When TaAl3 in I4/mmm (D022 structure, under a constant hydrostatic pressure of 8 GPa, in shear on (001) along [010], other stresses relaxed, stress and strain counted from the hydrostatic state) is calculated with r2SCAN meta-GGA, the true shear stress (at 21% shear strain) is 21.7 GPa. When an ordered alloy formed by replacing 1 out of every 16 Si atoms with N in silicon (Si) in Fd-3m, #227 (cell formula Si15N, SG R3m, charge 0, shear plane (111), shear direction [11-2], other σij = 0) is calculated with DFT (PBEsol) (remark: the cell distorts with no load, and only one orientation of that was followed), the true shear stress (at 1.4% shear strain) is 0.55 GPa, the true shear stress (at 3.5% shear strain) is 1.31 GPa, the true shear stress (at 7% shear strain) is 2.42 GPa, the true shear stress (at 8.8% shear strain) is 2.88 GPa, the true shear stress (at 10.5% shear strain) is 3.26 GPa and the true shear stress (at 11.4% shear strain) is 3.41 GPa. We ran RPBE on ruthenium monosilicide (RuSi) in Pm-3m, #221 (relaxed (110)[001] shear, constant hydrostatic P = 4 GPa, stress and strain measured from the pressurized state) (remark: past the first instability in r2SCAN) and found that its true shear stress (at 14% shear strain) is 11.7 GPa, its true shear stress (at 17.5% shear strain) is 13.7 GPa, its true shear stress (at 21% shear strain) is 15.0 GPa, its true shear stress (at 24.5% shear strain) is 15.6 GPa, its true shear stress (at 28% shear strain) is 15.9 GPa and its true shear stress (at 31.5% shear strain) is 15.9 GPa. We ran RPBE on diplatinum silicide (Pt2Si) in I4/mmm, #139 ((011)[11-1] shear loading, all other σij = 0) (remark: past the peak, where the crystal may have given way) and found that its true shear stress (at 5.7% shear strain) is 2.83 GPa. When molybdenum disulfide (MoS2) in P6_3/mmc, #194 (2H, (0001)[1-100] shear, all other stress components relaxed) is calculated with rev-vdW-DF2, the true shear stress (at 1.4% shear strain) is 0.22 GPa, the true shear stress (at 2.4% shear strain) is 0.38 GPa, the true shear stress (at 3% shear strain) is 0.44 GPa, the true shear stress (at 3.5% shear strain) is 0.50 GPa, the true shear stress (at 4.4% shear strain) is 0.55 GPa and the true shear stress (at 5.2% shear strain) is 0.59 GPa. When cobalt (Co) in P6_3/mmc, #194 ((11-22)[11-2-3] shear loading, all other σij = 0) is calculated with RPBE, the true shear stress (at 1.4% shear strain) is 1.55 GPa, the true shear stress (at 3.5% shear strain) is 3.83 GPa, the true shear stress (at 7% shear strain) is 6.99 GPa, the true shear stress (at 8.8% shear strain) is 7.78 GPa, the true shear stress (at 9.4% shear strain) is 7.84 GPa and the true shear stress (at 10.5% shear strain) is 7.67 GPa. When boron phosphide (BP) in F-43m, #216 ((111)[11-2] shear loading, all other σij = 0) is calculated with r2SCAN meta-GGA, the true shear stress (at 21% shear strain) is 22.9 GPa, the true shear stress (at 24.5% shear strain) is 24.5 GPa, the true shear stress (at 28% shear strain) is 25.8 GPa, the true shear stress (at 31.5% shear strain) is 26.7 GPa, the true shear stress (at 35% shear strain) is 27.6 GPa and the true shear stress (at 38.5% shear strain) is 28.5 GPa. When platinum dialuminide (PtAl2) in Fm-3m, #225 (C1 fluorite lattice, fully relaxed shear along [11-2] on the (111) plane) is calculated with RPBE, the true shear stress (at 1.4% shear strain) is 0.49 GPa, the true shear stress (at 3.5% shear strain) is 1.25 GPa, the true shear stress (at 7% shear strain) is 2.66 GPa, the true shear stress (at 10.5% shear strain) is 4.29 GPa and the true shear stress (at 14% shear strain) is 5.64 GPa. We ran r2SCAN meta-GGA on an ordered alloy formed by replacing 1 out of every 8 In atoms with Sn in indium phosphide (InP) in F-43m, #216 (cell formula In7SnP8, SG F-43m, charge 0, shear plane (111), shear direction [11-2], other σij = 0) and found that its true shear stress (at 1.4% shear strain) is 0.26 GPa, its true shear stress (at 3.5% shear strain) is 0.59 GPa, its true shear stress (at 7% shear strain) is 1.01 GPa, its true shear stress (at 10.5% shear strain) is 1.38 GPa, its true shear stress (at 14% shear strain) is 1.76 GPa and its true shear stress (at 17.5% shear strain) is 2.14 GPa. We ran RPBE on CaO in Fm-3m (in shear on (111) along [11-2], other stresses relaxed) (remark: past the first instability in r2SCAN) and found that its true shear stress (at 42% shear strain) is 16.1 GPa, its true shear stress (at 45.5% shear strain) is 15.9 GPa and its true shear stress (at 49% shear strain) is 15.5 GPa. We ran RPBE on tantalum carbide (TaC) in Fm-3m, #225 ((111)[11-2] shear loading, all other σij = 0) and found that its true shear stress (at 1.4% shear strain) is 3.44 GPa, its true shear stress (at 3.5% shear strain) is 8.50 GPa, its true shear stress (at 7% shear strain) is 16.2 GPa and its true shear stress (at 10.5% shear strain) is 23.7 GPa. We ran DFT (PBEsol) on Ag3 Sn1 in Pmmn, #59 (D0a, axes ordered b < c < a, shear system (010)[001] with the remaining five stress components relaxed) and found that its true shear stress (at 1.4% shear strain) is 0.47 GPa, its true shear stress (at 3.5% shear strain) is 1.13 GPa, its true shear stress (at 7% shear strain) is 2.00 GPa, its true shear stress (at 8.8% shear strain) is 2.28 GPa, its true shear stress (at 9.6% shear strain) is 2.39 GPa and its true shear stress (at 10.5% shear strain) is 2.47 GPa.